Calculated properties

Calculations on Ca2LaTaN4 (Pmn21) (at 300 K) with r2SCAN meta-GGA yield a phonon thermal conductivity (κ_ph) of 9.3 W m-1 K-1, an isotopically pure κ_ph of 9.4 W m-1 K-1, a κ_L at 100 nm grain size of 5.2 W m-1 K-1, a thermal diffusivity α (lattice only) of 5.0 mm²/s, a volumetric heat capacity at constant volume of 1.86 MJ/(m³ K) and a heat-capacity-weighted anharmonic linewidth-to-frequency ratio in percent of 1.4.
With r2SCAN meta-GGA, we obtain for triclinic RhSO₄F (P1̄) (at 600 K) a κ_ph ∥ a of 2.6 W m-1 K-1, a b-axis lattice thermal conductivity of 3.7 W m-1 K-1 and a lattice part of the thermal conductivity along c of 2.9 W m-1 K-1.
With r2SCAN+rVV10, we obtain for monoclinic NbRbOBr₄ (C2) (at 300 K) a κ_ph ∥ a of 0.50 W m-1 K-1, a b-axis lattice thermal conductivity of 2.2 W m-1 K-1 and a lattice part of the thermal conductivity along c of 0.90 W m-1 K-1.
With r2SCAN+rVV10, we obtain for hexagonal BaNaP (P6̄2m) (at 300 K) a phonon thermal conductivity (κ_ph) of 2.3 W m-1 K-1, an isotopically pure κ_ph of 2.3 W m-1 K-1, a κ_L at 100 nm grain size of 1.6 W m-1 K-1, a thermal diffusivity α (lattice only) of 1.6 mm²/s, a volumetric heat capacity at constant volume of 1.41 MJ/(m³ K) and a heat-capacity-weighted anharmonic linewidth-to-frequency ratio in percent of 2.3.
With r2SCAN meta-GGA, we obtain for triclinic ZrHf₃O₈ (P1̄) (at 300 K) a phonon thermal conductivity (κ_ph) of 9.5 W m-1 K-1, an isotopically pure κ_ph of 9.5 W m-1 K-1, a κ_L at 100 nm grain size of 6.2 W m-1 K-1, a thermal diffusivity α (lattice only) of 3.5 mm²/s, a volumetric heat capacity at constant volume of 2.70 MJ/(m³ K) and a heat-capacity-weighted anharmonic linewidth-to-frequency ratio in percent of 1.5.
Calculations on BaSr4Au2O8 (I4/mmm) (at 600 K) with r2SCAN meta-GGA yield a phonon thermal conductivity (κ_ph) of 2.2 W m-1 K-1, an isotopically pure κ_ph of 2.2 W m-1 K-1, a κ_L at 100 nm grain size of 1.9 W m-1 K-1, a thermal diffusivity α (lattice only) of 0.85 mm²/s, a volumetric heat capacity at constant volume of 2.54 MJ/(m³ K) and a heat-capacity-weighted anharmonic linewidth-to-frequency ratio in percent of 6.2.
Calculations on tetragonal Sn₂CdBeP₄ (I4̄) (at 600 K) with r2SCAN meta-GGA yield a phonon thermal conductivity (κ_ph) of 7.9 W m-1 K-1, an isotopically pure κ_ph of 8.2 W m-1 K-1, a κ_L at 100 nm grain size of 3.5 W m-1 K-1, a thermal diffusivity α (lattice only) of 4.5 mm²/s, a volumetric heat capacity at constant volume of 1.77 MJ/(m³ K) and a heat-capacity-weighted anharmonic linewidth-to-frequency ratio in percent of 1.6.
With r2SCAN meta-GGA, we obtain for monoclinic TaScSr₂O₆ (P2₁/c) (at 600 K) a phonon thermal conductivity (κ_ph) of 2.0 W m-1 K-1, an isotopically pure κ_ph of 2.0 W m-1 K-1, a κ_L at 100 nm grain size of 1.8 W m-1 K-1, a thermal diffusivity α (lattice only) of 0.68 mm²/s, a volumetric heat capacity at constant volume of 2.97 MJ/(m³ K) and a heat-capacity-weighted anharmonic linewidth-to-frequency ratio in percent of 6.6.
With r2SCAN meta-GGA, we obtain for tetragonal CuPN₂ (I4̄2d) (at 300 K) a κ_ph ∥ a of 14 W m-1 K-1, a b-axis lattice thermal conductivity of 14 W m-1 K-1 and a lattice part of the thermal conductivity along c of 17 W m-1 K-1.
With r2SCAN meta-GGA, we obtain for orthorhombic ZrScCuSe₄ (Imma) (at 300 K) a phonon thermal conductivity (κ_ph) of 3.8 W m-1 K-1, an isotopically pure κ_ph of 3.9 W m-1 K-1, a κ_L at 100 nm grain size of 2.2 W m-1 K-1, a thermal diffusivity α (lattice only) of 2.3 mm²/s, a volumetric heat capacity at constant volume of 1.69 MJ/(m³ K) and a heat-capacity-weighted anharmonic linewidth-to-frequency ratio in percent of 2.4.
With r2SCAN+rVV10, we obtain for tetragonal GaInZnTe₄ (I4̄) (at 300 K) a κ_ph ∥ a of 4.0 W m-1 K-1, a b-axis lattice thermal conductivity of 4.0 W m-1 K-1 and a lattice part of the thermal conductivity along c of 4.6 W m-1 K-1.
With r2SCAN meta-GGA, we obtain for orthorhombic CaGe₂O₅ (at 600 K) a phonon thermal conductivity (κ_ph) of 5.2 W m-1 K-1, an isotopically pure κ_ph of 5.2 W m-1 K-1, a κ_L at 100 nm grain size of 4.0 W m-1 K-1, a thermal diffusivity α (lattice only) of 1.5 mm²/s, a volumetric heat capacity at constant volume of 3.48 MJ/(m³ K) and a heat-capacity-weighted anharmonic linewidth-to-frequency ratio in percent of 2.9.
Calculations on NiPtO3 (R-3) (at 600 K) with r2SCAN+U yield a phonon thermal conductivity (κ_ph) of 11 W m-1 K-1, an isotopically pure κ_ph of 12 W m-1 K-1, a κ_L at 100 nm grain size of 7.2 W m-1 K-1, a thermal diffusivity α (lattice only) of 3.2 mm²/s, a volumetric heat capacity at constant volume of 3.60 MJ/(m³ K) and a heat-capacity-weighted anharmonic linewidth-to-frequency ratio in percent of 1.7.
Calculations on CaSn2Te3 (Immm) (at 300 K) with r2SCAN+rVV10 yield a phonon thermal conductivity (κ_ph) of 1.6 W m-1 K-1, an isotopically pure κ_ph of 1.6 W m-1 K-1, a κ_L at 100 nm grain size of 1.4 W m-1 K-1, a thermal diffusivity α (lattice only) of 1.2 mm²/s, a volumetric heat capacity at constant volume of 1.27 MJ/(m³ K) and a heat-capacity-weighted anharmonic linewidth-to-frequency ratio in percent of 4.4.
Calculations on NiAl2Cl8 (C2/c) (at 300 K) with r2SCAN+U+rVV10 yield a phonon thermal conductivity (κ_ph) of 0.89 W m-1 K-1, an isotopically pure κ_ph of 0.90 W m-1 K-1, a κ_L at 100 nm grain size of 0.78 W m-1 K-1, a thermal diffusivity α (lattice only) of 0.59 mm²/s, a volumetric heat capacity at constant volume of 1.51 MJ/(m³ K) and a heat-capacity-weighted anharmonic linewidth-to-frequency ratio in percent of 3.1.
With r2SCAN meta-GGA, we obtain for monoclinic PaLaBa₂O₆ (P2₁/c) (at 300 K) a phonon thermal conductivity (κ_ph) of 1.9 W m-1 K-1, an isotopically pure κ_ph of 1.9 W m-1 K-1, a κ_L at 100 nm grain size of 1.5 W m-1 K-1, a thermal diffusivity α (lattice only) of 0.94 mm²/s, a volumetric heat capacity at constant volume of 2.03 MJ/(m³ K) and a heat-capacity-weighted anharmonic linewidth-to-frequency ratio in percent of 4.7.